Calculated properties

1. Ag3Se3Sr (R-3), bismuth-for-silver substitution (Bi_Ag), 1 in 12: PBEsol substitution energy -0.63 eV
2. millerite (NiS) (R3m), (11-20) surface, 4.7 Å film: r2SCAN surface energy per unit area 0.76 J/m²
3. ordered In0.625Al0.375As (Pm), neutral missing arsenic atom (v_As) (site 8 of 8), 32-atom cell: HISS calculated max. energy gap near EF 0.600 eV, calculated energy separation between the highest filled and lowest empty states 0.000 eV
4. AlCu4Sc (F-43m), tin-for-aluminum substitution (Sn_Al), 1 in 4: LDA D(E) averaged from about 0.4 eV below to about 0.4 eV above EF 0.299 states/eV per atom
5. Ca2InPd2 (C2/c): PET-OMAD-S (machine-learned potential) bulk modulus 63 GPa
6. AuClCsRb (R3m): PBEsol calculated direct band gap 3.111 eV
7. CuPt5 (P4/mmm), (110) face, 7.8 Å film: PBEsol surface energy per unit area 2.19 J/m²
8. AgCa2Ge4Pt3 (P-4m2), neutral missing calcium atom (v_Ca), 30-atom cell: r²SCAN+SOC D(E) averaged from about 0.4 eV below to about 0.4 eV above EF 0.421 states/eV per atom
9. Au3PtY4 (Pmm2), zinc-for-gold substitution (Zn_Au) (site 1 of 3), 1 in 12: PBEsol substitution energy 1.09 eV
10. MnO3Zn2 (Cc): PBEsol+DMFT highest long-lived on-site d-electron moment in the paramagnetic (PM) phase 4.814 Bohr magnetons, largest unscreened (instantaneous) d-shell local moment 4.833 Bohr magnetons
11. NbSn5 (Pmma), neutral missing tin atom (v_Sn) (8-fold site), 24-atom cell, Sn-rich: r2SCAN ΔEf 0.99 eV
12. Ga2MgNi2Y (P-3m1): vdW-DF2 calculated band gap 0.00 eV
13. Ni7Pt3 (Pmm2), (110) face, 8.4 Å film: r2SCAN WF 5.02 eV
14. Ti4VC2N3 (R3m), Sn substituting for Ti (site 1 of 4), 1 in 16: r²SCAN+SOC D(E) averaged from about 0.4 eV below to about 0.4 eV above EF 0.382 states/eV per atom
15. As2OS (P-1): LDA D(E) averaged from about 0.4 eV below to about 0.4 eV above EF 0.193 states/eV per atom
16. FeIrPt6 (C2/m), aluminum-for-iron substitution (Al_Fe), 1 in 4: PBEsol D(E) averaged from about 0.4 eV below to about 0.4 eV above EF 0.894 states/eV per atom, spin polarization around the Fermi energy 4.62 %, net spin magnetization integrated over the cell 13.74 Bohr magnetons, largest local magnetic moment (spin contribution) 3.217 Bohr magnetons
17. Cr2Nb (I4_1/amd): PBEsol D(E) averaged from about 0.4 eV below to about 0.4 eV above EF 1.130 states/eV per atom
18. TiMo2Al (F-43m): PBEsol formation energy per atom -0.19 eV/atom
19. Ag2SO3 (P21/c), (001) surface, 9.4 Å film: WC EA 3.27 eV
20. FPRaZn (P4/nmm), (100) face, 8.3 Å film: HSE06 surface energy per unit area 0.57 J/m²
21. Co5Ga6Ni (Cmmm), (010) face, 6.0 Å film: WC (remark: doubtful: it includes the strain energy of another functional's geometry) surface energy per unit area 1.68 J/m²
22. AuCu3 (Pmmm), Li substituting for Au, 1 in 8: PET-MAD-S 1.6 (machine-learned potential) substitution energy -0.41 eV
23. ordered MgSe0.5Te0.5 (R3m): DD-r²SCANH calculated max. energy gap near EF 3.400 eV, calculated energy separation between the highest filled and lowest empty states 3.400 eV
24. HfN5Ti3Zr (I4mm): PBEsol D(E) averaged from about 0.4 eV below to about 0.4 eV above EF 0.406 states/eV per atom